Computed values

Formula  Case  Theory  Result
Re2 cluster adsorbed on clean TaC(100)  most stable 3D or vertical isomer  r2SCAN+rVV10  smallest Re-Re separation within the cluster 2.25 angstrom; distance to the nearest surface C atom 2.20 angstrom; total Bader charge of the cluster 0.04 e; net Hirshfeld spin moment of the cluster 2.0 μB; cluster–support adhesion energy, E_adh (gas-phase cluster fixed in the adsorbed geometry as reference, positive for binding) 4.65 eV
Re_6/ML-MoS2 (ML = monolayer)  most stable 3D or vertical isomer  r2SCAN+rVV10  smallest Re-Re separation within the cluster 2.44 angstrom; distance to the nearest surface S atom 2.30 angstrom; total Bader charge of the cluster 1.46 e; net Hirshfeld spin moment of the cluster 2.4 μB; cluster–support adhesion energy, E_adh (gas-phase cluster fixed in the adsorbed geometry as reference, positive for binding) 5.90 eV